GaIn3N4 [P-43m]; PET-OMat-S (machine-learned potential); bulk modulus B0: 128 GPa